ordered Cs0.5K0.5CuC2 (#123) | GGA-PBEsol (remark: doubtful) | harmonic mean of the directional hole effective masses: 0.966 m₀
BiSF (#129), in the YSF lattice | r²SCAN | bulk modulus K: 157 GPa
TaP (#109), ε_biax = +1.5% in the (100) plane | r²SCAN (remark: doubtful: two programs disagree under PBEsol) | absorption index k at 589 nm: 2.218
CsAuF4 (#123) | GGA-PBEsol | enthalpy of formation: -1.6 eV per atom
Xe (Im-3m) | GW (G0W0 from HSE06) | calculated band gap: 9.9 eV [experiment: Xe (solid, Fm-3m): band gap = 9.27 eV]
Ti2S2SeTe (Pm) | rVV10 | enthalpy of formation: -1.0 eV per atom
Ti4CoPt (P4/mmm) | DFT-LDA | calculated band gap: 0.0 eV
TiHf2VO8 (#21), ε_biax = -1% in the (100) plane | GGA-PBEsol | total magnetic moment per atom: 0.1 μB per atom
WNb3S7Te (#6) | SevenNet-0 (machine-learned potential) (remark: doubtful: it includes the strain energy of another functional's geometry) | enthalpy of formation: -0.9 eV per atom
AgNa2VSe4 (#121), in the KNa2VSe4 lattice | HSE | average electron effective mass: 0.82 m₀
Au2MoO4 (Fd-3m) | AM05 (remark: doubtful: it includes the strain energy of another functional's geometry) | enthalpy of formation: -0.7 eV per atom
CuAl2-type Ta2Ni | HSEsol | density of states within about 0.2 eV of the Fermi energy: 0.684 states/eV per atom
BaZrPd2Sb2 (#164) | MACE-MPA-0 (machine-learned potential) | stiffness matrix element C44: 31.00 GPa | Poisson's ratio (Hill): 0.301 | polycrystalline P-wave velocity: 3.501 km s⁻¹ | polycrystalline shear wave velocity: 1.867 km s⁻¹ | Debye temperature (elastic): 211.9 K
NiPtAl12 (#2) | PET-OMat-S (machine-learned potential) | frequency of the lowest Γ-point optical mode (negative values denote imaginary frequencies): 42.63 cm-1
ordered Hf0.5Zr0.5V3N4 (#69) | GGA-PBEsol | mean atomic volume: 9 Å^3/atom
BeCd4S5 (I-4), +2.25% biaxial strain in the (001) plane, other dimensions held | GGA-PBEsol | harmonic mean of the directional hole effective masses: 0.370 m₀ | energy relative to the unstrained structure: 8.858 meV/atom | average of the two in-plane principal stresses (tension taken as positive): 2.942 GPa